| Formula | System | Method | Remark | Log10 of the prefactor in s⁻¹ (including the zero-point term, 900 °C) |
|---|---|---|---|---|
| a-SiCN:H (39 at.% H, Si$_{36}$N$_{22}$C$_{28}$H$_{54}$) | reaction Si-CH3 + H2S → Si-SH + CH4 of one molecule with one Si-CH3 bond, for a single Si–C bond of 1.87 Å chosen as representative, the attacked Si having 1 H and 3 C nearest neighbours and the leaving C having 3 H and 1 Si, at 105°, 113° and 114° to the bond | transition-state theory on r2SCAN+rVV10 | not checked against measurements; the glass is a bond-switching model; the highest of 2 saddles; no tunnelling or back reaction | 13.7 |